Computed values

EuGa2Al2 (I4/mmm), (100) surface, 6.3 Å film by DFT-r2SCAN => DOS within ~0.2 eV of EF 0.793 states/eV per atom, largest atomic spin magnetic moment 6.995 μB
CoGa₄Ir₂ (R3̄m, no. 166), substitutional Ru on the Ir site (Ru_Ir), substituted fraction x = 1/8 by r2SCAN+SOC => DOS within ~0.4 eV of EF 0.536 states/eV per atom
AgSbSn (F4̄3m, no. 216), (110) slab, 7.1 Å slab by DFT-HSE06 => calculated band gap 0.18 eV
Ga₂SSi (I4̄2d, no. 122) by vdW-DF2 => calculated band gap 0.52 eV
S₂TeZn₃ (Imm2, no. 44), neutral Te antisite on the S site (Te_S), relative to the pure elements, supercell of 30 atoms by DFT-HSE06 (remark: doubtful: it includes the strain energy of another functional's geometry) => defect formation energy 1.02 eV
CaN₄SrZr₂ (Imma, no. 74) by DFT (LDA) (remark: doubtful: it includes the strain energy of another functional's geometry) => formation energy -1.82 eV per atom
Au₆Mn₂Pd₃ (C2/m, no. 12), (100) slab, 8.6 Å slab by WC => DOS within ~0.2 eV of EF 0.419 states/eV per atom, spin polarization ratio near the Fermi energy -13.90 %, largest atomic spin magnetic moment 4.369 μB
SSe₉Sn₃Ti₂ (Cm, no. 8), 2D slab, 2 ML by DFT (LDA) => work function φ 6.00 eV
NiPdSn₂ (P3̄m1, no. 164) by HSE12s => calculated band gap 0.00 eV
kawazulite (Bi₂SeTe₂), substitutional Hf on the Bi site (Hf_Bi), substituted fraction x = 1/14 by HSE06+D3(BJ) => calculated highest occupied to lowest unoccupied eigenvalue gap 0.000 eV
AuPd₄Pt₃ (C2/m, no. 12), neutral Au antisite on the Pd site (Au_Pd) (next to 3 Au, 4 Pd and 5 Pt), calculated in a cell of 32 atoms by HISS => DOS within ~0.4 eV of EF 0.913 states/eV per atom
LaO₆Y₃ (Cm, no. 8) by DFT-r2SCAN => directionally averaged hole effective mass (harmonic mean) 1.163 m_e, arithmetic mean of the Voigt and Reuss shear moduli 43.51 GPa, Hill-averaged Young's modulus 117.9 GPa, mixing energy relative to La₂O₃ and Y₂O₃ in the P3̄m1 structure 18.97 meV/atom, Poisson's ratio (Voigt–Reuss–Hill average) 0.355, vL (polycrystal) 5.756 km/s
MoTi (Pmmn, no. 59), (100) slab, 11.1 Å slab by DFT-HSE06 => calculated band gap 0.00 eV
VMo4 (R-3m), (0001) surface, 13.4 Å film by r2SCAN+SOC => work function φ 3.91 eV
AlCo₂Si (Fm3̄m, no. 225), neutral Co antisite on the Al site (Co_Al), relative to the pure elements, supercell of 32 atoms by DFT-HSE06 (remark: doubtful: it includes the strain energy of another functional's geometry) => defect formation energy 1.18 eV
Cu₄Pt₃ (R3, no. 146), substitutional Co on the Cu site (Co_Cu) (site 1 of 2), substituted fraction x = 1/16 by r2SCAN+rVV10 => DOS within ~0.4 eV of EF 0.614 states/eV per atom, spin polarization ratio near the Fermi energy -7.71 %, net spin magnetisation per cell 2.946 μB, largest atomic spin magnetic moment 2.126 μB
Na2AuCoO4 (Amm2), neutral Co vacancy, 32-atom cell by r2SCAN+rVV10 (remark: not the ground state) => net spin magnetisation per cell 9 μB, largest atomic spin magnetic moment 1.926 μB
Pd4PtNiGe3 (P1), neutral Ge vacancy (site 1 of 3), 27-atom cell by DFT-HSE06 => DOS within ~0.4 eV of EF 0.286 states/eV per atom
CoPd3Zn4 (P4/mmm) by optB88-vdW => DOS within ~0.4 eV of EF 0.441 states/eV per atom
Co₂Ni₃Pd (C2/m, no. 12), (100) slab, 8.2 Å slab by DFT-HSE06 => work function φ 4.29 eV
CsNa2CuS2 (I4/mmm), (100) surface, 7.4 Å film by DFT-PBEsol (remark: doubtful: the cells may differ in a second way, such as a distortion that only some of them made, so their differences needn't come from the stated change) => calculated band gap 1.44 eV
O₆SbY₃ (R3̄, no. 148) by TM => conduction-band effective mass 2.31 m_e
IrSi₃U (I4mm, no. 107), (100) slab, 6.2 Å slab by PBEsol+D3(BJ) => net spin moment 0.45 μB/atom
Ga₂Se₂SrTe₂ (Cccm, no. 66), substitutional Cl on the Se site (Cl_Se), substituted fraction x = 1/8 by DFT-HSE06 (remark: doubtful: it includes the strain energy of another functional's geometry) => ΔE_sub 0.47 eV
AgCo₃Ti₈ (P4/mmm, no. 123), substitutional Cd on the Ag site (Cd_Ag), substituted fraction x = 1/4 by DFT-PBEsol => lattice constant a 2.943 Å, cell parameter along the c axis 20.16 Å, average bond length at the dopant site (12 nearest neighbors) 2.926 Å, ΔV_atom/V_atom 0.480 %
Mo₄TaW₄, (100) slab, ≈10-Å-thick layer, indices in the ordered crystal's lattice basis by DFT-HSE06 => work function φ 4.14 eV
Pt₂Ta, (001) slab, ~8 Å thick ({11-20} of the parent hexagonal lattice), outermost Ta replaced by Nb by HSE03 => calculated band gap 0.00 eV
BiIn₂Sb (I4̄2d, no. 122), (110) slab, 7.0 Å slab by SCAN => VBM depth below vacuum 4.50 eV
AlIn₂N₃ (Cm, no. 8), neutral N monovacancy (V_N) (site 6 of 6), calculated in a cell of 36 atoms by DFT-PBEsol => calculated largest Eg near the Fermi energy 1.220 eV, calculated highest occupied to lowest unoccupied eigenvalue gap 0.000 eV
AsS₃Sc (P2₁/m, no. 11) by rVV10 => directionally averaged hole effective mass (harmonic mean) 0.660 m_e, arithmetic mean of the Voigt and Reuss shear moduli 19.14 GPa, Hill-averaged Young's modulus 49.21 GPa, maximum zone-centre phonon frequency ω_max of the modelled cell 340.2 cm⁻¹, Poisson's ratio (Voigt–Reuss–Hill average) 0.285
AsHLi₂Sr (Cmcm, no. 63), neutral Sr monovacancy (V_Sr), relative to the pure elements, supercell of 40 atoms by SevenNet-l3i5 (machine-learned potential) => defect formation energy 2.26 eV
Ba₂Ge₂Mg₆Si (Amm2, no. 38) by SevenNet-l3i5 (machine-learned potential) => isotropic aggregate VS 2.295 km/s, ΘD (elastic) 254.6 K